First-principles data

Task: estimate the DFT (PBEsol) result for Li2InSn (space group Fm-3m) (remark: doubtful).
Answer: mean Fermi speed 11.22 10⁵ m/s

Task: estimate the DFT (PBEsol) result for NaSb (space group P4/mmm, No. 123).
Answer: mean Fermi speed 11.21 10⁵ m/s

Task: estimate the DFT (PBEsol) result for PtCrO2 (space group R-3m, No. 166) (remark: not the ground state; doubtful).
Answer: mean Fermi speed 5.840 10⁵ m/s

Task: estimate the r2SCAN meta-GGA result for AgIn (space group P3m1, No. 156) (+1.6% strain applied along the [0001] axis).
Answer: mean Fermi speed 9.854 10⁵ m/s, strain energy Es 1.137 meV atom⁻¹ and uniaxial stress (+ tensile, − compressive) 0.666 GPa

Task: estimate the r2SCAN meta-GGA result for Zn2Bi (space group P6/mmm, No. 191).
Answer: mean Fermi speed 12.05 10⁵ m/s

Q: What does RPBE give for B2 NiAl (remark: doubtful)?
A: The mean Fermi speed is 6.830 10⁵ m/s.

Task: estimate the PBEsol+SOC result for InGaSb2 (space group Cm) (remark: doubtful).
Answer: mean Fermi speed 8.514 10⁵ m/s

Task: estimate the revPBE result for Cu (space group Fm-3m, No. 225) (+1% equibiaxial strain in (001)).
Answer: mean Fermi speed 10.99 10⁵ m/s

Q: What does DFT (PBE) give for delafossite PtCoO2 (remark: doubtful)?
A: The mean Fermi speed is 5.437 10⁵ m/s.

Q: What does r2SCAN meta-GGA give for InBC (space group P-6m2)?
A: The mean Fermi speed is 7.294 10⁵ m/s.

Task: estimate the DFT (PBEsol) result for hcp Co (+2.4% equibiaxial strain in (0001)) (remark: doubtful).
Answer: mean Fermi speed 3.393 10⁵ m/s

Q: What does BLYP give for MoNbN2 (space group P4/mmm, No. 123) (remark: doubtful)?
A: The mean Fermi speed is 5.323 10⁵ m/s.